DFT results

When Si3Ge3N8 [R-3m, rhombohedral] is calculated with DFT (LDA), the conduction-band effective mass is 0.37 m0.

When Cs2Y2Hg2Se3S3 [Cm, monoclinic] is calculated with DFT-PBEsol, the formation energy is -1.30 eV per atom.

We ran hybrid DFT (HSE06) on the titanium bismuth ruthenium oxide TiBiRu2O6 [R3, rhombohedral] and found that its maximum spin magnetic moment on a single atom is 0.600 μB.

When the neutral Se vacancy in a sheet of InGaSSe (36-atom simulation cell) is calculated with optB86b-vdW (remark: doubtful), the ionization potential is 5.57 eV.

When Mo substituting for W in lithium titanium tungsten oxide Li2TiWO6 [R3, rhombohedral] (1/4 substitution) is calculated with WC, the calculated maximum bandgap in the neighbourhood of the Fermi energy is 2.664 eV and the calculated HOMO-LUMO gap is 2.664 eV.

When the (10-10) surface plane of wurtzite HgTe (16.0 Å thick) is calculated with PET-MAD-S 1.6 (machine-learned potential), the specific surface energy is 0.16 J/m2.

When the neutral N vacancy (next to 4 In) in indium aluminum nitride InAlN2 [P3m1, trigonal] (32-atom supercell, referenced to the pure elements) is calculated with DFT-PBEsol, the formation energy E_f is 1.21 eV.

We ran vdW-DF-cx on the (11-20) surface plane of indium gallium arsenide InGa2As3 [P3m1, trigonal] (4.2 Å thick) and found that its calculated bandgap energy is 1.63 eV.

We ran DFT-PBE on the (11-20) surface plane of In2AlAsSb2 [P3m1, trigonal] (9.0 Å thick) and found that its specific surface energy is 0.40 J/m2.

We ran r2SCAN+rVV10 on the (001) surface plane of Fe [Fm-3m, cubic] (13.6 Å thick) (remark: doubtful) and found that its density of states N(E) averaged over approximately E_F ± 0.2 eV is 1.868 states/eV per atom.

We ran DFT (LDA) on zircon-type LaVO4 (remark: doubtful: it includes the strain energy of another functional's geometry) and found that its formation energy is -3.33 eV per atom.

We ran DFT-PBE on N substituting for C (site 3 of 6) in TaSi5C6 [P3m1, trigonal] (1/24 substitution) and found that its substitutional energy is -0.73 eV.

We ran rev-vdW-DF2 on a sheet of LiNH2O3 [P21/c, monoclinic] (1-layer slab) and found that its geometric thickness (center to center of the outermost atoms) is 5.742 Å, its a is 3.300 Å and its lattice parameter b is 5.928 Å.

We ran PET-OMAD-S+D3(BJ) (machine-learned potential) on Sr4Se3S [Pm-3m, cubic] and found that its volume per atom is 27.8 Å^3/atom.

When Tl3VSeS3 [R3m, rhombohedral] is calculated with MACE-MPA-0 (machine-learned potential), the Hill-averaged shear modulus G_H is 10.14 GPa, the polycrystalline Young's modulus (Hill) is 26.91 GPa, the maximum zone-centre vibrational frequency of the computational cell is 443.2 cm-1, the energy relative to the composition-weighted average of Tl3VSe4 and Tl3VS4 in their I-43m forms is -1.903 meV per atom, the VRH Poisson's ratio is 0.327 and the polycrystalline longitudinal sound velocity is 2.515 km/s.

We ran DFT-PBE on the (11-20) surface of Pb4SnS5 [R-3m] (8.4 Å film) and found that its CBM depth below vacuum is 3.26 eV.